a mean-field microkinetic model on rev-vdW-DF2 (worse than guessing on published processes) predicts that thermal ALD of Mo on Mo(110) from Mo(CO)6, then CH3CH2I, then H2 (doses: 10 Pa for 2 s then 100 Pa for 10 s then 100 Pa for 10 s, with 5 s purges) (remark: this model missed its lab check; the model has no sink for the precursor's carbon, so any that stays limits growth; saturation is unsure, as dense layers rebuild the surface; no growth of Mo, with solid MoC favoured; that may be false, as this functional puts deposition too far uphill; not yet steady) has a net GPC (Mo, 100 °C) of 0.041 atoms/nm².